Simulation summary

PbGe in P3m1 by GGA-PBE → density of states within about 0.2 eV of the Fermi level 0.366 states/eV per atom
Hf2Nb3CN4 in Cm, +4.5% shear strain between [001] and [010] by GGA-PBEsol → density of states within about 0.2 eV of the Fermi level 0.354 states/eV per atom, energy relative to the unstrained cell 14.78 meV/atom, shear stress 9.455 GPa
NaBi2 in Fd-3m by GGA-PBEsol (remark: doubtful: the k-mesh, or the interpolation on it, may be too coarse) → density of states within about 0.2 eV of the Fermi level 0.630 states/eV per atom
Ti2AgIn in P4mm, -1% uniaxial strain along [100] by GGA-PBEsol → density of states within about 0.2 eV of the Fermi level 0.953 states/eV per atom, mean Fermi velocity 2.708 10⁵ m/s
β-tin Si in I41/amd by revPBE → density of states within about 0.2 eV of the Fermi level 0.355 states/eV per atom, mean Fermi velocity 12.65 10⁵ m/s
VRh2Sn in I4/mmm, -0.5% biaxial strain in the (001) plane by r²SCAN → density of states within about 0.2 eV of the Fermi level 0.698 states/eV per atom, mean Fermi velocity 3.086 10⁵ m/s, spin polarisation near the Fermi level 59.16 %, largest spin moment on one atom 1.681 μB, energy relative to the unstrained cell 0.634 meV/atom, mean in-plane stress, positive in tension -1.192 GPa
NiAuPd2In2 in P3m1 by GGA-PBEsol → density of states within about 0.2 eV of the Fermi level 0.439 states/eV per atom
TiVNbN3 in P3m1 by SCAN → density of states within about 0.2 eV of the Fermi level 0.549 states/eV per atom
CuSn3O4 in P4mm, +0.5% biaxial strain in the (001) plane by DFT-LDA → density of states within about 0.2 eV of the Fermi level 0.224 states/eV per atom
K2AuInI6 in P4/mmm by r²SCAN (remark: doubtful) → density of states within about 0.2 eV of the Fermi level 0.102 states/eV per atom
LaRe3Si2 in P6/mmm by GGA-PBE (remark: doubtful: the k-mesh, or the interpolation on it, may be too coarse) → density of states within about 0.2 eV of the Fermi level 0.809 states/eV per atom
NiCuAl2 in P2/m by GGA-PBEsol → density of states within about 0.2 eV of the Fermi level 0.359 states/eV per atom, mean Fermi velocity 6.752 10⁵ m/s
BiAlN2 in P4/mmm by rSCAN → density of states within about 0.2 eV of the Fermi level 0.174 states/eV per atom
VN in P63/mmc by GGA-PBE → density of states within about 0.2 eV of the Fermi level 0.397 states/eV per atom, mean Fermi velocity 2.663 10⁵ m/s, energy relative to the WC type structure 104.1 meV/atom
Cd2Bi2Te5 in P-3m1 by DFT-LDA (remark: doubtful) → density of states within about 0.2 eV of the Fermi level 0.080 states/eV per atom
WPI in P-6m2 by DFT-LDA → density of states within about 0.2 eV of the Fermi level 0.554 states/eV per atom